Cs1 F6 K1 Rh1 (P312, no. 149) by r2SCAN meta-GGA => mean Rh spin magnetic moment including the spin polarization it induces 1 μ_B
Mg2 Mn1 N2 (C2/m, no. 12) by r2SCAN meta-GGA => mean Mn spin magnetic moment including the spin polarization it induces 3.4 μ_B
As1 Pt1 V6 (Pm-3, no. 200) by r2SCAN meta-GGA => mean V spin magnetic moment including the spin polarization it induces 0.66 μ_B
Gd1 O3 Sc1 (R-3c, no. 167) by r2SCAN meta-GGA => mean Gd spin magnetic moment including the spin polarization it induces 7 μ_B
Ag1 F6 Na1 Rb2 (Fm-3m, no. 225) by r2SCAN meta-GGA => mean Ag spin magnetic moment including the spin polarization it induces 2 μ_B
Br1 Cl4 Co1 Fe1 (C2/m, no. 12) by r2SCAN+U+rVV10 => mean Co spin magnetic moment including the spin polarization it induces 3 μ_B, mean Fe spin magnetic moment including the spin polarization it induces 5 μ_B
Cu1 Ni1 O4 Rb2 (Fdd2, no. 43) by r2SCAN+U => mean Ni spin magnetic moment including the spin polarization it induces 1 μ_B
Co1 Mg14 O16 Zn1 (P4/mmm, no. 123) by r2SCAN meta-GGA => mean Co spin magnetic moment including the spin polarization it induces 2.95 μ_B
Cs1 Mo1 O8 S2 (P-3, no. 147) by r2SCAN+U => mean Mo spin magnetic moment including the spin polarization it induces 3 μ_B
Cr1 F2 Mg1 O8 P2 V1 (P1, no. 1) by r2SCAN+U => mean Cr spin magnetic moment including the spin polarization it induces 3 μ_B, mean V spin magnetic moment including the spin polarization it induces 2 μ_B
Cs3 F7 Mn1 (P4/mbm, no. 127) by r2SCAN+U => mean Mn spin magnetic moment including the spin polarization it induces 3 μ_B
NiSO4·H2O (C2/c) by r2SCAN+U => mean Ni spin magnetic moment including the spin polarization it induces 2 μ_B